First-principles data

formula & case & theory & remark & Gibbs free energy increase at 25 °C between the two points that define the ωB97M-V barrier [kJ mol⁻¹] \\
\hline
neutral aqueous hydrolysis of TaO(OH)2–OTaO(OH)2 (a cluster mimicking Ta2O5) at the Ta–O bond & 2 further explicit waters, in pure water, hydrolysis & B3LYP-D4/C-PCM & this method missed its lab check; rough, as its top isn't a saddle; the metal has fewer neighbors than in many solids, so may react far more easily than its film; the metal may hold too few waters; ωB97M-V's barriers on metals are below measured ones; forms with a further bridge, which can be much lower, were left out & 42.3 \\
H3PO4-mediated Si–O bond hydrolysis in Si(OSiH3)2F–OSiH3 (SiO2 cluster model) in water & 3 further explicit waters, etchant at 1 mol/L, associative path & B3LYP-D4/C-PCM & this method missed its lab check & 58.8 \\
Zr-O bond breaking by F⁻(aq) in ZrO2 modeled as a Zr(OH)3-OZr(OH)3 cluster & no further explicit waters, etchant at 1 mol/L, a path on which the metal first binds the new group & B3LYP-D4/C-PCM & this method missed its lab check; the metal has fewer neighbors than in many solids, so may react far more easily than its film; the metal may hold too few waters; with so few waters the barrier may be far off; ωB97M-V's barriers on metals are below measured ones; forms with a further bridge, which can be much lower, were left out & 88.7 \\
wet-chemical Si-Ge bond oxidation in SiGe (SiH2(OH)-GeH3 cluster) by aqueous H2O2 containing NH3 & 3 further explicit waters, etchant at 1 mol/L, its parts already together, multistep oxidation & B3LYP-D4/C-PCM & this method missed its lab check; ωB97M-V's barriers for Ge and SiGe are far above those from measured etch rates & 43.3 \\
HF-mediated Ta–O bond scission in the Ta2O5 model cluster TaO(OH)2-OTaO(OH)2 in water & 1 further explicit water, etchant at 1 mol/L, a path on which the metal first binds the new group & B3LYP-D4/C-PCM & this method missed its lab check; the metal has fewer neighbors than in many solids, so may react far more easily than its film; the metal may hold too few waters; ωB97M-V's barriers on metals are below measured ones; forms with a further bridge, which can be much lower, were left out & 56.4 \\
aqueous cleavage of the Si-O bond of Si(CH3)2-O in the ring Si(CH3)2O(SiH2O)3 (a cluster model of a low-k organosilicate) by HF with H3O⁺ & 3 further explicit waters, etchant at 1 mol/L, its parts already together, direct path with no adduct & B3LYP-D4/C-PCM & this method missed its lab check & 99.2 \\
wet-etch reaction in which aqueous OH⁻ breaks the Ge-Ge bond of germanium modeled as a Ge(GeH3)(OH)2-GeH3 cluster & 4 further explicit waters, etchant at 1 mol/L, associative path & B3LYP-D4/C-PCM & this method missed its lab check; ωB97M-V's barriers for Ge and SiGe are far above those from measured etch rates & 74.2 \\
bond-breaking attack by aqueous F⁻, with NH4⁺ present, on the Si–O bond of the low-k SiOCH model cluster Si(OSiH3)(CH3)2–OSiH3 & 3 further explicit waters, etchant at 1 mol/L, its parts already together, associative path & B3LYP-D4/C-PCM & this method missed its lab check & 91.9 \\
the aqueous cleavage of the Si-O bond of SiF3-OSiH3 (a cluster model of SiO2) by acid hydrolysis with H3O⁺ & 1 further explicit water, etchant at 1 mol/L, associative path & B3LYP-D4/C-PCM & this method missed its lab check; with so few waters the barrier may be far off & 113.5 \\
splitting of the silicon model compound SiH2(SiH3)-SiH3 at the Si-Si bond by the OH⁻ anion in water & 2 further explicit waters, etchant at 1 mol/L, associative path & B3LYP-D4/C-PCM & this method missed its lab check & 60.6 \\
the aqueous oxidation of the Ge-Si bond of GeH2(OH)-SiH3 (a cluster model of SiGe) by H2SO5 & 3 further explicit waters, etchant at 1 mol/L, its parts already together, multistep oxidation & B3LYP-D4/C-PCM & this method missed its lab check; ωB97M-V's barriers for Ge and SiGe are far above those from measured etch rates & 72.5 \\
wet-etch step in which water, helped by NH3, breaks the Si-Si bond of Si(OH)F-Si on an edge of a ten-atom silicon cluster terminated by H (cluster model of the (100) Si face) & 3 further explicit waters, etchant at 1 mol/L, associative path & B3LYP-D4/C-PCM & this method missed its lab check & 52.2 \\